Computed values

Q: What does GFN1-xTB (tight binding) give for monoclinic B3N2P in #8 (-1.2% uniaxial strain parallel to [010])?
A: The energy relative to the unstrained cell is 2.008 meV/atom and the uniaxial stress, positive in tension is -6.946 GPa.

Task: estimate the PBE result for trigonal AlGaP2 in #156 (at the lattice parameters of GaAlAs2).
Answer: lowest optical phonon at the zone centre (negative if imaginary) 100.5 cm⁻¹

Q: What does PET-OMAD-S (machine-learned potential) give for NbTi3Si4 in Pmmm?
A: The shear modulus (Hill average) is 50.38 GPa and the Young's modulus (Hill average) is 134.8 GPa.

Q: What does PBEsol give for trigonal AlBGa4N6 in #156?
A: The volume is 10 Å³/atom.

Q: What does MACE-MPA-0 (machine-learned potential) give for HfVC in P3m1?
A: The volume is 13 Å³/atom.

Q: What does PBE give for trigonal AlN3ScY in #156?
A: The volume is 12 Å³/atom.

Q: What does PBE give for cubic perovskite F3KMg?
A: The calculated band gap is 7.0 eV.

Task: estimate the MACE-MPA-0 (machine-learned potential) result for MgZn2O3 in Cc (-4.5% uniaxial strain along [001]).
Answer: energy relative to the unstrained cell 9.034 meV/atom and uniaxial stress, positive in tension -5.068 GPa

Task: estimate the PET-MAD-S 1.6 (machine-learned potential) result for tetragonal Br6K2Pb in #128.
Answer: formation energy -1.4 eV/atom

Task: estimate the PBEsol result for tetragonal GeHfO4 in #125.
Answer: formation energy -2.6 eV/atom

Task: estimate the MACE-MPA-0 (machine-learned potential) result for AuCuSn8 in C222 (-2% uniaxial strain along [100]).
Answer: volume 25 Å³/atom

Task: estimate the PET-MAD-S 1.6 (machine-learned potential) result for trigonal As2Cd2Sr in #164 (-1.2% equibiaxial strain in (0001)).
Answer: volume 25 Å³/atom

Task: estimate the r2SCAN+D3(BJ) result for In4Ga4SSe7 in P3m1.
Answer: volume 27 Å³/atom

Task: estimate the rSCAN result for orthorhombic CuInSe in #67.
Answer: density of states at the Fermi level 0.193 states/eV per atom

Task: estimate the optB86b-vdW result for tetragonal C3Hf2Zr in #139.
Answer: formation energy -1.0 eV/atom

Task: estimate the PBE+rVV10L result for trigonal C6GeSi5 in #156 (remark: doubtful: it includes the strain energy of another functional's geometry).
Answer: formation energy -0.1 eV/atom